Within DFT (r2SCAN), Y7Co2Te2 (Imm2) is found to have a log moment slope with log volume of 1.35 and a hydrostatic bulk modulus of 58.5 GPa.
Within DFT (r2SCAN), Mn2 Rh3 Zn1 (#65) is found to have a log moment slope with log volume of 0.55 and a hydrostatic bulk modulus of 182 GPa.
C1 Co1 Fe2 Sc1 (#123) was studied in DFT (r2SCAN), where its log moment slope with log volume equals 1.81 and its hydrostatic bulk modulus equals 138 GPa.
LiCo5S8 (F-43m) was studied in DFT (r2SCAN), where its log moment slope with log volume equals 1.32 and its hydrostatic bulk modulus equals 97.9 GPa.
TaFeRuPt (Pmmm) was studied in DFT (r2SCAN), where its log moment slope with log volume equals 1.17 and its hydrostatic bulk modulus equals 248 GPa.
Ge1 Ir1 Si1 Y2 (#12) was studied in DFT (r2SCAN), where its log moment slope with log volume equals -1.21 and its hydrostatic bulk modulus equals 110 GPa.
Within DFT (r2SCAN), Mn3AlB4 (Pmmm) is found to have a log moment slope with log volume of 2.34 and a hydrostatic bulk modulus of 137 GPa.
Within DFT (r2SCAN), In3 Mg1 Ti2 (#123) is found to have a log moment slope with log volume of 4.66 and a hydrostatic bulk modulus of 78.0 GPa.
Within DFT (r2SCAN), Ti8V2Fe (C2/m) is found to have a log moment slope with log volume of 2.17 and a hydrostatic bulk modulus of 105 GPa.
Within DFT (r2SCAN), CaCrMnC2 (I-4m2) is found to have a log moment slope with log volume of 0.61 and a hydrostatic bulk modulus of 102 GPa.
Cu3MnCr8Se16 (R3m) was studied in DFT (r2SCAN), where its log moment slope with log volume equals 0.51 and its hydrostatic bulk modulus equals 78.2 GPa.
Within DFT (r2SCAN), Ti₂N (dititanium nitride) (#166) is found to have a log moment slope with log volume of 1.10 and a hydrostatic bulk modulus of 178 GPa.
Within r2SCAN+rVV10, Ba2 Co1 Ir1 (#160) is found to have a log moment slope with log volume of 0.48 and a hydrostatic bulk modulus of 20.1 GPa.
Cu2 Fe1 Pt8 (#12) was studied in DFT (r2SCAN), where its log moment slope with log volume equals 0.52 and its hydrostatic bulk modulus equals 238 GPa.
Fe2 Ir1 (#63) was studied in DFT (r2SCAN), where its log moment slope with log volume equals 0.41 and its hydrostatic bulk modulus equals 223 GPa.
Ag6 F12 Ti1 (#148) was studied in DFT (r2SCAN), where its log moment slope with log volume equals -0.01 and its hydrostatic bulk modulus equals 61.7 GPa.
Within r2SCAN+rVV10, Ca6 Pd1 Sb2 (#189) is found to have a log moment slope with log volume of 0.63 and a hydrostatic bulk modulus of 40.3 GPa.
Ba2 Fe1 Mg1 O6 (#225) was studied in r2SCAN+U, where its log moment slope with log volume equals 0.37 and its hydrostatic bulk modulus equals 125 GPa.
Hf3 Mn2 Zn1 (#123) was studied in DFT (r2SCAN), where its log moment slope with log volume equals 1.71 and its hydrostatic bulk modulus equals 92.0 GPa.
Er5 Si4 (#62) was studied in DFT (r2SCAN) (remark: 4f moments left out), where its log moment slope with log volume equals 0.96 and its hydrostatic bulk modulus equals 81.4 GPa.
Within DFT (r2SCAN), Fe3Co2 (R-3m) is found to have a log moment slope with log volume of 0.42 and a hydrostatic bulk modulus of 195 GPa.
O7 V3 Zn1 (#62) was studied in r2SCAN+U, where its log moment slope with log volume equals 0.15 and its hydrostatic bulk modulus equals 76.3 GPa.
V6W5Mn (Immm) was studied in DFT (r2SCAN), where its log moment slope with log volume equals 4.33 and its hydrostatic bulk modulus equals 219 GPa.
Fe4 Ga1 Ge1 Ir2 (#115) was studied in DFT (r2SCAN), where its log moment slope with log volume equals 0.86 and its hydrostatic bulk modulus equals 198 GPa.